Crystal; System; Method; Result
two-atom system of uncharged Ti and W in free space; lowest electronic state found; scalar-relativistic r2SCAN; "highest occupied molecular orbital energy at a separation of 0.3 Å -4.28 eV; highest occupied molecular orbital energy at a separation of 0.35 Å -4.89 eV; highest occupied molecular orbital energy at a separation of 0.4 Å -4.88 eV; highest occupied molecular orbital energy at a separation of 0.45 Å -4.76 eV; highest occupied molecular orbital energy at a separation of 0.5 Å -4.47 eV; highest occupied molecular orbital energy at a separation of 0.6 Å -4.21 eV"
two-atom system of uncharged P and Sc in free space; lowest electronic state found; scalar-relativistic r2SCAN; "highest occupied molecular orbital energy at a separation of 1 Å -3.15 eV; highest occupied molecular orbital energy at a separation of 1.1 Å -3.00 eV; highest occupied molecular orbital energy at a separation of 1.2 Å -2.60 eV; highest occupied molecular orbital energy at a separation of 1.3 Å -3.08 eV; highest occupied molecular orbital energy at a separation of 1.4 Å -3.54 eV; highest occupied molecular orbital energy at a separation of 1.5 Å -3.67 eV"
two-atom system of uncharged Se and Rh in free space; lowest electronic state found; scalar-relativistic r2SCAN; "highest occupied molecular orbital energy at a separation of 1.3 Å -4.82 eV; highest occupied molecular orbital energy at a separation of 1.4 Å -4.77 eV; highest occupied molecular orbital energy at a separation of 1.5 Å -4.79 eV; highest occupied molecular orbital energy at a separation of 1.6 Å -4.89 eV; highest occupied molecular orbital energy at a separation of 1.8 Å -5.09 eV; highest occupied molecular orbital energy at a separation of 2 Å -5.05 eV"
an isolated pair of neutral Ca and Br atoms; lowest electronic state found; scalar-relativistic r2SCAN; "highest occupied molecular orbital energy at a separation of 1.2 Å -2.89 eV; highest occupied molecular orbital energy at a separation of 1.3 Å -3.34 eV; highest occupied molecular orbital energy at a separation of 1.4 Å -3.25 eV; highest occupied molecular orbital energy at a separation of 1.5 Å -3.22 eV; highest occupied molecular orbital energy at a separation of 1.6 Å -3.12 eV; highest occupied molecular orbital energy at a separation of 1.8 Å -3.18 eV"
two-atom system of uncharged S and Xe in free space; lowest electronic state found; scalar-relativistic r2SCAN; "highest occupied molecular orbital energy at a separation of 0.6 Å -2.61 eV; highest occupied molecular orbital energy at a separation of 0.7 Å -4.01 eV; highest occupied molecular orbital energy at a separation of 0.8 Å -4.17 eV; highest occupied molecular orbital energy at a separation of 0.9 Å -3.32 eV; highest occupied molecular orbital energy at a separation of 1 Å -4.30 eV; highest occupied molecular orbital energy at a separation of 1.1 Å -4.40 eV"
two-atom system of uncharged Cl and La in free space; lowest electronic state found; scalar-relativistic r2SCAN; "highest occupied molecular orbital energy at a separation of 2 Å -2.62 eV; highest occupied molecular orbital energy at a separation of 2.2 Å -2.88 eV"
an isolated pair of neutral Ru and La atoms; lowest electronic state found; scalar-relativistic r2SCAN; "highest occupied molecular orbital energy at a separation of 0.35 Å -4.52 eV; highest occupied molecular orbital energy at a separation of 0.4 Å -4.27 eV; highest occupied molecular orbital energy at a separation of 0.45 Å -3.68 eV; highest occupied molecular orbital energy at a separation of 0.5 Å -3.39 eV; highest occupied molecular orbital energy at a separation of 0.6 Å -5.45 eV; highest occupied molecular orbital energy at a separation of 0.7 Å -3.21 eV"
an isolated pair of neutral Ru and Os atoms; lowest electronic state found; scalar-relativistic r2SCAN; "highest occupied molecular orbital energy at a separation of 0.4 Å -4.42 eV; highest occupied molecular orbital energy at a separation of 0.45 Å -3.77 eV; highest occupied molecular orbital energy at a separation of 0.5 Å -3.23 eV; highest occupied molecular orbital energy at a separation of 0.6 Å -3.88 eV; highest occupied molecular orbital energy at a separation of 0.7 Å -4.47 eV; highest occupied molecular orbital energy at a separation of 0.8 Å -4.22 eV"